{"formula": "Ge2S3F", "sg": "R3, #146", "xc": "HSE06 hybrid DFT", "calculated least direct gap [eV]": 1.02}
{"formula": "Ba2CdHfO5", "sg": "Pmma, #51", "xc": "HSE06 hybrid DFT", "calculated least direct gap [eV]": 3.02}
{"formula": "BiAsO3", "sg": "P2/c, #13", "xc": "r²SCANh", "calculated least direct gap [eV]": 3.94, "calculated band gap with spin-orbit coupling [eV]": 3.76, "density [g/cm³]": 6.26, "energy above competing phases [meV/atom]": 83}
{"formula": "LiLa3Ta2O8F4", "sg": "C2/c, #15", "xc": "HSE06 hybrid DFT", "calculated least direct gap [eV]": 6.19}
{"formula": "K3DySc2O6", "sg": "I-42d, #122", "xc": "HSE06 hybrid DFT", "remark": "4f levels left out", "calculated least direct gap [eV]": 4.89, "calculated band gap with spin-orbit coupling [eV]": 4.88}
{"formula": "ordered Mg0.4Hg0.2Zn0.4Se", "sg": "I-4m2, #119", "xc": "HSE06 hybrid DFT", "calculated least direct gap [eV]": 1.92, "calculated band gap with spin-orbit coupling [eV]": 1.80}
{"formula": "La2NiHfO6", "sg": "P2_1/c, #14", "xc": "r²SCAN+U", "calculated least direct gap [eV]": 4.33, "calculated band gap with spin-orbit coupling [eV]": 4.28}
{"formula": "TlGaO2", "sg": "R32, #155", "xc": "HSE06 hybrid DFT", "calculated least direct gap [eV]": 3.50}
{"formula": "UV2O8", "sg": "Pnma, #62", "xc": "HSE06 hybrid DFT", "calculated least direct gap [eV]": 3.92}
{"formula": "M-type GdTaO4", "sg": "C2/c, #15", "xc": "r2SCAN meta-GGA", "calculated least direct gap [eV]": 4.79}
{"formula": "LiScHf2S6", "sg": "P-31m, #162", "xc": "HSE06 hybrid DFT", "calculated least direct gap [eV]": 2.83, "calculated band gap with spin-orbit coupling [eV]": 2.07}
{"formula": "MgSc4Al6O16", "sg": "C2/m", "xc": "PBE0", "calculated least direct gap [eV]": 6.95, "density [g/cm³]": 3.42, "energy above competing phases [meV/atom]": 35}
{"formula": "Ti4Sb2S11", "sg": "P3, #143", "xc": "HSE06 hybrid DFT", "calculated least direct gap [eV]": 0.21, "calculated band gap with spin-orbit coupling [eV]": 0.21}
{"formula": "TlCoO2(OH)2", "sg": "Pc, #7", "xc": "HSE06 hybrid DFT", "calculated least direct gap [eV]": 2.81}
{"formula": "Mg2HfO4", "sg": "R-3m, #166", "xc": "HSE06 hybrid DFT", "calculated least direct gap [eV]": 5.63}
{"formula": "BaIn2SiS6", "sg": "P3_1, #144", "xc": "HSE06+D3", "calculated least direct gap [eV]": 3.35, "calculated band gap with spin-orbit coupling [eV]": 3.35, "density [g/cm³]": 4.05, "energy above competing phases [meV/atom]": 23}
{"formula": "NiSnTeO6", "sg": "P-31c, #163", "xc": "HSE06 hybrid DFT", "calculated least direct gap [eV]": 2.31, "density [g/cm³]": 6.76, "energy above competing phases [meV/atom]": 43}
{"formula": "Sr2Ce2O5", "sg": "Cmcm, #63", "xc": "r²SCANh", "calculated least direct gap [eV]": 1.46, "calculated band gap with spin-orbit coupling [eV]": 1.30, "density [g/cm³]": 5.83}
{"formula": "HfSb2S5", "sg": "R-3m, #166", "xc": "HSE06 hybrid DFT", "calculated least direct gap [eV]": 1.17, "calculated band gap with spin-orbit coupling [eV]": 0.83}
{"formula": "RbCuTe", "sg": "P6_3/mmc, #194", "xc": "HSE06 hybrid DFT", "calculated least direct gap [eV]": 1.60, "calculated band gap with spin-orbit coupling [eV]": 1.42}
{"formula": "Cs2LuYSi2S8", "sg": "P2_1, #4", "xc": "HSE06 hybrid DFT", "calculated least direct gap [eV]": 4.03}
{"formula": "Cd2GeTe4", "sg": "I-4, #82", "xc": "r²SCANh", "calculated least direct gap [eV]": 1.42, "density [g/cm³]": 5.70, "energy above competing phases [meV/atom]": 10}
{"formula": "pyrochlore Y2Ti2O7", "sg": "Fd-3m", "xc": "DFT (PBEsol)", "calculated least direct gap [eV]": 2.86}
{"formula": "CsGaRhRuO6", "sg": "C2221", "xc": "HSE06 hybrid DFT", "calculated least direct gap [eV]": 1.82}